DFT results

YNi3Au2 (space group P6/mmm), on the lattice of YNi3Cu2 by LDA => net magnetization 0.00 Bohr magnetons per atom
WCo2Ni intermetallic (space group P4/mmm), constrained to the TiCo2Ni lattice by r²SCAN-L => density of states within about 0.2 eV of the Fermi energy 0.607 states/eV per atom, mean Fermi speed 2.334 10⁵ m/s, maximum local spin moment 0.000 Bohr magnetons
Rb5NaO2Te (space group P4/mmm) by GGA-PBEsol => bulk elastic modulus 19 GPa
Zr2Zn2GaGe (zirconium zinc gallium germanide) (space group P-6m2) by GGA-PBEsol => heat of formation -0.52 eV/atom
CdHg3Zn4S8 (cadmium mercury zinc sulfide) (space group P3m1) by B1WC => calculated electronic band gap 1.24 eV
GaAlN2 (gallium aluminum nitride) (space group R-3m), ε_[11-20] = +0.8%, uniaxial by r²SCAN (remark: without LO-TO splitting) => ω_max(Γ) 712 cm^-1
platinum diselenide (space group R-3m), under an applied pressure of 2 GPa by r²SCAN+D3(BJ) (remark: doubtful: the gap is so narrow that the bands may be crossed or inverted) => calculated electronic band gap 0.09 eV; vs expt.: PtSe2 (1T, P-3m1): band gap 0.62 eV (film, bilayer, scanning tunneling spectroscopy)
P2Te2SeS (space group P-1) by rev-vdW-DF2 => directionally averaged hole effective mass (harmonic mean) 0.364 m_e, Voigt–Reuss–Hill shear modulus 12.08 GPa, E_Hill 29.44 GPa, ν (Hill average) 0.219, polycrystalline P-wave velocity 2.760 km/s
ZrTi3N2 (zirconium titanium nitride) (space group Imma) by GGA-PBEsol (remark: without LO-TO splitting) => ω_max(Γ) 637 cm^-1
CaPtGa intermetallic (space group P63/mmc) by r²SCAN => density of states within about 0.2 eV of the Fermi energy 0.579 states/eV per atom, isotropically averaged Drude plasma energy 6.321 eV, unscreened plasma energy in the basal plane 6.854 eV, intraband plasma frequency ωp (E ∥ c) 5.090 eV, product of resistivity and electron mean free path, averaged over directions 9.941 10⁻¹⁶ Ω m², (ρλ)_ab 8.551 10⁻¹⁶ Ω m²
LiInRuH6 (lithium indium ruthenium hydride) (space group P312) by LDA => calculated electronic band gap 1.50 eV
Tl2MgSiS4 (space group I-42m) by PET-OMAD-S (machine-learned potential) => bulk elastic modulus 34 GPa
NbCr7 intermetallic (space group I4/mmm) by r²SCAN => density of states within about 0.2 eV of the Fermi energy 0.596 states/eV per atom
Mg2Y intermetallic (space group Fd-3m) by HSE12s (remark: without LO-TO splitting) => ω_max(Γ) 334 cm^-1
PbZnSSe (space group P63mc) by r²SCAN => heat of formation -0.63 eV/atom
Zn4STe3 (space group I-42m) by r²SCAN => directionally averaged hole effective mass (harmonic mean) 0.267 m_e